Compound & Space group & Method & Result \\
\hline
Mn$_{2}$Au$_{6}$In & C2/m, #12 & r2SCAN & m(Mn) 4.23 Bohr magnetons \\
CaCuHg$_{2}$F$_{8}$ & P$\bar{1}$, #2 & r2SCAN+U & m(Cu) 0.79 Bohr magnetons \\
Ag2AuF6 & P21/c & r2SCAN & m(Ag) 0.31 Bohr magnetons \\
Li$_{2}$UPuN$_{4}$ & I$\bar{4}$m2, #119 & r2SCAN & m(U) 0.13 Bohr magnetons; m(Pu) 3.48 Bohr magnetons \\